DFT results

Within r2SCAN meta-GGA, Ca2HSb [P4/nmm] is found to have an electron effective mass of 0.49 m0.

Within r2SCAN0, ErFO [R-3m] is found to have a max. atomic spin moment m_s of 2.980 μB.

O6Pb2SbY [C2/m] (strained +3% in shear between [001] and [010]) was studied in DFT (PBEsol) (remark: without LO-TO splitting), where its ω_max(Γ) equals 721 cm-1.

GaAlAs2 [P2/m] (on the lattice of GaAlP2) was studied in M06-2X, where its theoretical bandgap energy equals 2.6 eV.

ordered In0.4Ga0.6N [I-4m2] was studied in BEEF-vdW, where its cell volume per atom equals 14 Å³ per atom.

Within DFT-LDA, Hg2SeTe2Zn [Imm2] (uniaxial [100] strain of -3.6%, laterally clamped) is found to have a theoretical bandgap energy of 0.0 eV.

In2LiRu [Fm-3m] was studied in vdW-DF, where its density of states within about 0.2 eV of the Fermi energy equals 0.544 states/eV per atom and its average band velocity magnitude at E_F equals 6.080 10⁵ m/s.

F6MnTi [R-3] was studied in r2SCAN meta-GGA, where its lowest optical phonon frequency at Γ (imaginary shown as negative) equals 92.25 cm-1.

AuCd2Ni [R3m] was studied in DFT (PBEsol), where its theoretical bandgap energy equals 0.0 eV.

ZrPb3O8 [C222] was studied in DFT (PBEsol) (remark: doubtful), where its hole conductivity effective mass (directional harmonic mean) equals 5.566 m0.

Cd3Hg3SeTe5 [Pmm2] was studied in r2SCAN+D4, where its theoretical E_g^dir equals 0.227 eV.

Within PET-MAD-S 1.6 (machine-learned potential), Ag2FrKTe2 [P-3m1] is found to have a lowest optical phonon frequency at Γ (imaginary shown as negative) of 32.39 cm-1.